Computed values

According to r²SCAN+rVV10//rev-vdW-DF2, the orthorhombic HfSi (100) surface (Pnma) (outer planes as cut: Hf/Si/Si/Hf at depths of 0.0/0.9/1.5/2.4 Å, axes: 6.9 × 3.8 × 5.2 Å) (remark: not checked against measurements) has a surface energy γ of 2.9 J/m2. At the r²SCAN + Boltzmann transport with a constant relaxation time level, Hf2Pd (I4/mmm) (r2SCAN structure) (remark: this method missed its lab check on Hall coefficients for a constant mean free path) shows a 295 K ordinary Hall coeff. (low field, B along a, − for electrons, + for holes) of 2.28 ×10⁻¹⁰ m³/C, an ordinary Hall coefficient R0 in the low-field limit (T = 295 K, H ∥ c, negative for electrons) of -1.95 ×10⁻¹⁰ m³/C and a direction-averaged ordinary low-field Hall coefficient RH at 295 K (negative for electrons) of 0.870 ×10⁻¹⁰ m³/C. According to r²SCAN-D4//PBE0-D3(BJ), the gas-phase reaction GeH2Et2 → GeHEt2 + H has a bond dissociation enthalpy, ΔH_298 of 344.0 kJ/mol. At the r²SCAN level, the point defect Zn_{Cu} in cubic Cu2O (Pn-3m) (q = +1) shows a q_Bader(O) averaged over 2 atoms 1.9 Å from the defect center of -1.12 e, a Bader effective charge of an individual Cu atom at a distance of 2.9 Å from the defect center of 0.55 e, a q_Bader(Cu) averaged over 9 atoms 3.0 Å from the defect center of 0.55 e, a q_Bader(Cu) averaged over 2 atoms 3.1 Å from the defect center of 0.56 e and a Bader effective charge of an individual O atom at a distance of 3.5 Å from the defect center of -1.10 e. At the LAK + Landauer transport level, Al at the (11-21)[1-100] symmetric tilt grain boundary in hcp Ru (substituting for Ru, 2.39 solute atoms per nm²) (remark: the same calculation in r2SCAN missed its lab check on pure metals' clean boundaries; may not be converged) shows an additional specific resistance due to the solute of 0.14 fΩ m², an area-specific resistance of 0.538 fΩ m², a mean electron reflection probability of 45.8 % and a specific Landauer conductance (per unit area) of 0.8516 ×10¹⁵ S/m². According to r²SCAN-D4//ωB97X-D3(BJ), gaseous MoClBr2⁺ (triplet, cation of: dibromochloromolybdenum) (remark: the singlet is spin-contaminated, so the true gap is probably about twice this) has a singlet–triplet electronic energy gap (ES − ET) of 0.21 eV. At the transition-state theory on r²SCAN+rVV10 (no better than guessing on published processes) level, the initial uptake of MoCl5 after the inhibitor hexanethiol (100 Pa; a layer with a one-molecule gap in each cell wherever it stays) on TiN(100) (bare) versus OH-terminated a-SiO2 at 4.1 per nm² (precursor partial pressure 10 Pa) (remark: this method missed its lab check on sticking probabilities; first steps on ideal surfaces, not a film's selectivity; one patch of a glass that a learned potential made; the slab has a lower form; this approach missed its lab check on selectivity; uptake on SiO2 may be too low; uptake on TiN(100) is rough) shows a log10 of the uptake rate on TiN(100) over that on SiO2 at 550 °C of 1.6. At the PBE0-D3(BJ)//ωB97X-D3(BJ) level, the gas-phase ion-pair formation e⁻ + Mo(EtCp)(CO) → Mo(EtCp)⁻ + CO⁺ + e⁻ (remark: not checked against measurements) shows a thermodynamic threshold (T = 0 K) of 15.46 eV.